Computed values

According to r²SCAN, cubic CSiO₄ [F-43m, no. 216] has a calculated band gap of 6.28 eV.
According to r2SCAN+rVV10, Sc2YN3 [C2/m] has a calculated band gap of 0.35 eV.
According to WC, α-caesium lead triiodide has a calculated band gap of 1.20 eV.
According to RPBE, Cs2N2O3S3 [Pm] has a calculated band gap of 1.13 eV.
At the PBE+D3(BJ) level, hexagonal CuMgS₂ [P-6m2, no. 187] shows a calculated band gap of 0.00 eV.
At the LDA level, Sn6C5Ge [P3m1] (at 4 GPa) shows a calculated band gap of 0.00 eV.
At the HSEsol level, Ba2Mn2OSe2F2 [I4/mmm] (spins alternating (101) planes) shows a calculated band gap of 2.47 eV.
According to LAK, cubic AgGa [Pm-3m, no. 221] (keeping the IrGa lattice) has a calculated band gap of 0.00 eV.